Crystal & Symmetry & Theory & Remark & Result \\
\hline
Co5O6 & C2/m & r2SCAN+U+rVV10 & the magnetic order is undecided & largest atomic magnetic moment 2.57 Bohr magnetons; magnetic polarization J 0.76 T; absolute value of the spin polarization at EF 100 %; E(lowest non-FM order) − E(FM) -18 meV per magnetic atom \\
Nb2V2O7F5 & P1 & r2SCAN+rVV10 & - & largest atomic magnetic moment 0.68 Bohr magnetons; magnetic polarization J 0.00 T; E(lowest non-FM order) − E(FM) -2 meV per magnetic atom \\
VO2(B) & C2/m & PBE & - & largest atomic magnetic moment 0.90 Bohr magnetons; magnetic polarization J 0.34 T; absolute value of the spin polarization at EF 100 %; E(lowest non-FM order) − E(FM) 11 meV per magnetic atom \\
Mg3Fe9Cr4O24 & R3 & r²SCAN & - & largest atomic magnetic moment 3.77 Bohr magnetons; magnetic polarization J 0.24 T; absolute value of the spin polarization at EF 97 %; E(lowest non-FM order) − E(FM) -203 meV per magnetic atom \\
BaNiO2 & Ima2 & r2SCAN+U & - & largest atomic magnetic moment 1.50 Bohr magnetons; magnetic polarization J 0.00 T; E(lowest non-FM order) − E(FM) -87.2 meV per magnetic atom \\
CoRhF6 & R-3 & r²SCAN & - & largest atomic magnetic moment 2.98 Bohr magnetons; magnetic polarization J 0.49 T; E(lowest non-FM order) − E(FM) 4 meV per magnetic atom \\
Ti9N & P-3m1 & r²SCAN & - & largest atomic magnetic moment 0.09 Bohr magnetons; magnetic polarization J 0.02 T; absolute value of the spin polarization at EF 6 %; E(lowest non-FM order) − E(FM) 3.5 meV per magnetic atom \\
LiMnN & P4/nmm & r²SCAN & - & largest atomic magnetic moment 3.37 Bohr magnetons; magnetic polarization J 0.00 T \\
Cr2Ta4O13 & C2/m & PBE & - & largest atomic magnetic moment 2.29 Bohr magnetons; E(lowest non-FM order) − E(FM) -11.1 meV per magnetic atom \\
LiMnFeO4 & Imma & PBE & - & largest atomic magnetic moment 3.30 Bohr magnetons; magnetic polarization J 0.34 T; E(lowest non-FM order) − E(FM) -268 meV per magnetic atom \\
LuCo4P3 & P4/mmm & r²SCAN & the magnetic order is undecided & largest atomic magnetic moment 0.08 Bohr magnetons; magnetic polarization J 0.03 T; absolute value of the spin polarization at EF 15 %; E(lowest non-FM order) − E(FM) 0.0 meV per magnetic atom \\
LaCrOS2 & Pnma & r2SCAN+rVV10 & - & largest atomic magnetic moment 2.41 Bohr magnetons; magnetic polarization J 0.40 T; E(lowest non-FM order) − E(FM) 1 meV per magnetic atom \\
Mn2B & P6_222 & r²SCAN & - & largest atomic magnetic moment 2.55 Bohr magnetons; magnetic polarization J 0.00 T; absolute value of the spin polarization at EF 0.0 %; E(lowest non-FM order) − E(FM) -315 meV per magnetic atom \\
AcTiO3 & R-3m & r2SCAN+U & - & largest atomic magnetic moment 0.62 Bohr magnetons; magnetic polarization J 0.00 T; E(lowest non-FM order) − E(FM) -51 meV per magnetic atom \\
RbFeBeAs2 & Cccm & r2SCAN+rVV10 & - & largest atomic magnetic moment 3.00 Bohr magnetons; magnetic polarization J 0.00 T; E(lowest non-FM order) − E(FM) -339 meV per magnetic atom \\
RaMnO2 & C2/c & r2SCAN+U & - & largest atomic magnetic moment 3.70 Bohr magnetons; magnetic polarization J 0.00 T; E(lowest non-FM order) − E(FM) -101 meV per magnetic atom \\
Rb2MnTiCl6 & Pmma & r2SCAN+U+rVV10 & - & largest atomic magnetic moment 4.45 Bohr magnetons; magnetic polarization J 0.00 T; E(lowest non-FM order) − E(FM) -84 meV per magnetic atom \\
BaReO4 & I4_1/a & r²SCAN & - & largest atomic magnetic moment 0.31 Bohr magnetons; magnetic polarization J 0.00 T; E(lowest non-FM order) − E(FM) -2 meV per magnetic atom \\
Y12Co5Cu2 & Imm2 & r²SCAN & - & largest atomic magnetic moment 1.20 Bohr magnetons; magnetic polarization J 0.07 T; absolute value of the spin polarization at EF 2 %; E(lowest non-FM order) − E(FM) 3 meV per magnetic atom \\
Na3Li4Cu2Br11 & P-1 & r²SCAN & - & largest atomic magnetic moment 0.49 Bohr magnetons; magnetic polarization J 0.00 T; E(lowest non-FM order) − E(FM) -12 meV per magnetic atom \\
Sc3Ti2Ga4 & P6_3/mcm & PBE & - & largest atomic magnetic moment 0.79 Bohr magnetons; magnetic polarization J 0.18 T; absolute value of the spin polarization at EF 6 %; E(lowest non-FM order) − E(FM) 9 meV per magnetic atom \\
La3Mn2Si2H5 & I4/mmm & r²SCAN & - & largest atomic magnetic moment 3.63 Bohr magnetons; magnetic polarization J 0.00 T; absolute value of the spin polarization at EF 0.0 %; E(lowest non-FM order) − E(FM) -303.5 meV per magnetic atom \\
SrLa3Fe4O12 & P2_1/m & r2SCAN+U & the magnetic order is undecided & largest atomic magnetic moment 3.91 Bohr magnetons; magnetic polarization J 0.00 T; absolute value of the spin polarization at EF 0.0 %; E(lowest non-FM order) − E(FM) -96 meV per magnetic atom \\
K2MnPdF6 & P2_1/c & HSE06 & - & largest atomic magnetic moment 4.19 Bohr magnetons; magnetic polarization J 0.23 T; E(lowest non-FM order) − E(FM) 40 meV per magnetic atom \\